Simulation summary

crystal	case	method	remark	log10 of the uptake rate ratio of Mo(110) to SiO2 at 150 °C	log10 of the uptake rate ratio of Mo(110) to SiO2 at 250 °C	log10 of the uptake rate ratio of Mo(110) to SiO2 at 350 °C
clean Mo(110) vs. amorphous SiO2 with 4.1 OH/nm²	initial uptake of HfCl4 after the inhibitor ethanol (100 Pa; a full layer wherever it stays), precursor pressure of 10 Pa	transition-state theory on optB88-vdW//r2SCAN+rVV10 (no better than guessing on published processes)	r2SCAN+rVV10 missed its lab check on sticking probabilities; first steps on ideal surfaces, not a film's selectivity; one patch of a glass that a learned potential made; the slab has a lower form; this approach missed its lab check on selectivity; uptake on Mo(110) is rough	-11.2	-9.9	-9.1